Simulation summary

DFT-r2SCAN gives RhAs2 (P21/c) a highest mode slope of 3.0 cm-1/GPa, a highest mode Gruneisen parameter of 1.47, a least Gruneisen parameter of modes from 50 cm-1 of 0.4 and a bulk modulus of 146 GPa. r2SCAN+rVV10 predicts that InGeSe (R-3m) has a highest mode slope of 5.7 cm-1/GPa, a highest mode Gruneisen parameter of 0.66, a least Gruneisen parameter of modes from 50 cm-1 of 0.49 and a bulk modulus of 32 GPa. DFT-r2SCAN gives B2 ScCu (Pm-3m) a highest mode slope of 3.8 cm-1/GPa, a highest mode Gruneisen parameter of 1.87, a least Gruneisen parameter of modes from 50 cm-1 of 1.87 and a bulk modulus of 96 GPa. DFT-r2SCAN gives HfVSi (P4/nmm, No. 129) a highest mode slope of 3.2 cm-1/GPa, a highest mode Gruneisen parameter of 1.40, a least Gruneisen parameter of modes from 50 cm-1 of 1.04 and a bulk modulus of 171 GPa. r2SCAN+U gives orthorhombic Ca3Mn2O7 (Cmc2_1, No. 36) a highest mode slope of 8.8 cm-1/GPa, a highest mode Gruneisen parameter of 1.84, a least Gruneisen parameter of modes from 50 cm-1 of -0.1 and a bulk modulus of 164 GPa. r2SCAN+rVV10 predicts that ordered GeSe0.5S0.5 (R3m, No. 160) has a highest mode slope of -12.8 cm-1/GPa, a highest mode Gruneisen parameter of -0.51, a least Gruneisen parameter of modes from 50 cm-1 of -0.51 and a bulk modulus of 14 GPa. DFT-r2SCAN predicts that BaIr2O6 (P-31m, No. 162) has a highest mode slope of 4.7 cm-1/GPa, a highest mode Gruneisen parameter of 0.56, a least Gruneisen parameter of modes from 50 cm-1 of -0.27 and a bulk modulus of 82 GPa. DFT-r2SCAN gives D0c Pt3Al a highest mode slope of 1.8 cm-1/GPa, a highest mode Gruneisen parameter of 1.40, a least Gruneisen parameter of modes from 50 cm-1 of -0.1 and a bulk modulus of 239 GPa. r2SCAN+U gives YMn7O12 (Im-3, No. 204) (remark: In frozen waves, with the same functional and other k-points, the mode nearest to the one at 84 cm⁻¹ lies at 72, so that frequency is doubtful) a highest mode slope of 4.8 cm-1/GPa, a highest mode Gruneisen parameter of 1.63, a least Gruneisen parameter of modes from 50 cm-1 of -0.5 and a bulk modulus of 201 GPa. DFT-r2SCAN gives Zn5TeSe4 (I-4m2) a highest mode slope of 4.2 cm-1/GPa, a highest mode Gruneisen parameter of 1.12, a least Gruneisen parameter of modes from 50 cm-1 of -0.9 and a bulk modulus of 62 GPa. r2SCAN+U+rVV10 gives CsNiBr3 (P6_3/mmc, No. 194) a highest mode slope of 7.5 cm-1/GPa, a highest mode Gruneisen parameter of 0.68, a least Gruneisen parameter of modes from 50 cm-1 of 0.3 and a bulk modulus of 20 GPa. DFT-r2SCAN gives chalcopyrite CuBS2 a highest mode slope of 6.4 cm-1/GPa, a highest mode Gruneisen parameter of 1.20, a least Gruneisen parameter of modes from 50 cm-1 of 0.66 and a bulk modulus of 123 GPa. r2SCAN+rVV10 gives CdAlSbTe (R3m, No. 160) a highest mode slope of 8.5 cm-1/GPa, a highest mode Gruneisen parameter of 1.38, a least Gruneisen parameter of modes from 50 cm-1 of 1.06 and a bulk modulus of 49 GPa. DFT-r2SCAN predicts that Ag2CdSiSeS3 (Cm, No. 8) has a highest mode slope of 9.4 cm-1/GPa, a highest mode Gruneisen parameter of 1.12, a least Gruneisen parameter of modes from 50 cm-1 of 0.1 and a bulk modulus of 59 GPa. DFT-r2SCAN gives Zn2SeS (P3m1) a highest mode slope of 6.6 cm-1/GPa, a highest mode Gruneisen parameter of 1.54, a least Gruneisen parameter of modes from 50 cm-1 of -1.2 and a bulk modulus of 71 GPa. DFT-r2SCAN predicts that ScAu4 (I4/m, No. 87) has a highest mode slope of 3.4 cm-1/GPa, a highest mode Gruneisen parameter of 2.30, a least Gruneisen parameter of modes from 50 cm-1 of 2.07 and a bulk modulus of 143 GPa. DFT-r2SCAN predicts that LaNiSn2 (Cmcm) has a highest mode slope of 5.5 cm-1/GPa, a highest mode Gruneisen parameter of 1.91, a least Gruneisen parameter of modes from 50 cm-1 of 1.1 and a bulk modulus of 82 GPa. DFT-r2SCAN predicts that SrGe4O9 (P321, No. 150) has a highest mode slope of 3.3 cm-1/GPa, a highest mode Gruneisen parameter of 0.36, a least Gruneisen parameter of modes from 50 cm-1 of -0.8 and a bulk modulus of 99 GPa. DFT-r2SCAN predicts that AgAlS2 (P3m1, No. 156) has a highest mode slope of 6.1 cm-1/GPa, a highest mode Gruneisen parameter of 1.16, a least Gruneisen parameter of modes from 50 cm-1 of 1.16 and a bulk modulus of 84 GPa. DFT-r2SCAN predicts that Cd2OS (I-42d) has a highest mode slope of 8.9 cm-1/GPa, a highest mode Gruneisen parameter of 1.67, a least Gruneisen parameter of modes from 50 cm-1 of -2.8 and a bulk modulus of 81 GPa. DFT-r2SCAN gives InAl7N8 (Cm) a highest mode slope of 4.6 cm-1/GPa, a highest mode Gruneisen parameter of 1.21, a least Gruneisen parameter of modes from 50 cm-1 of -0.4 and a bulk modulus of 199 GPa. DFT-r2SCAN gives Sr2Ta2O7 (C2/m, No. 12) a highest mode slope of 7.1 cm-1/GPa, a highest mode Gruneisen parameter of 0.70, a least Gruneisen parameter of modes from 50 cm-1 of -4.9 and a bulk modulus of 88 GPa. DFT-r2SCAN predicts that Mg2ZnO3 (P-3m1, No. 164) has a highest mode slope of 3.9 cm-1/GPa, a highest mode Gruneisen parameter of 1.07, a least Gruneisen parameter of modes from 50 cm-1 of 1.07 and a bulk modulus of 175 GPa. DFT-r2SCAN predicts that Pt3Ge2 (Cmcm, No. 63) has a highest mode slope of 2.2 cm-1/GPa, a highest mode Gruneisen parameter of 1.71, a least Gruneisen parameter of modes from 50 cm-1 of 1.6 and a bulk modulus of 181 GPa.